First-principles data

compound  system  method  remark  onset of the O K-edge absorption (where the cross-section reaches 0.25 Mb) [eV]  centroid of the O K-edge absorption (over 528 to 548 eV) [eV]  peak energy of the O K-edge absorption (1st of 2 peaks) [eV]  peak energy of the O K-edge absorption (2nd of 2 peaks) [eV]
amorphous InGaZnO_x (In/Ga/Zn molar ratio 2/1/2)  O atom (neighbours Ga at 1.91 Å (which has 5 O), Zn at 1.99 Å (4 O), In at 2.17 Å (5 O), In at 2.30 Å (6 O)), melt-quench model no. 3, without defects, 1 eV smearing, energy calibration from the experimental ZnO peak position  LAK with a full core hole on r2SCAN geometries  such values missed their lab check; a learned potential made the glass  532.47  538.32  535.2  538.2